HfTi4Ir5 (No. 123)
functional: r2SCAN
elastic constant (C11): 394 GPa
elastic constant (C12): 141 GPa
elastic constant (C13): 176 GPa
elastic constant (C33): 378 GPa
elastic constant (C44): 81.0 GPa
elastic constant (C66): 71.5 GPa

CaSb4O4(SO4)2(OH)2·2H2O (No. 15)
functional: r2SCAN+rVV10
elastic constant (C46): -4.2 GPa

HoPd2Ge2 (No. 139)
functional: r2SCAN
elastic constant (C11): 170 GPa
elastic constant (C12): 79.8 GPa
elastic constant (C13): 115 GPa
elastic constant (C33): 193 GPa
elastic constant (C44): 45.2 GPa
elastic constant (C66): 28.9 GPa

CaPtInSn (No. 12)
functional: r2SCAN
elastic constant (C46): 0.4 GPa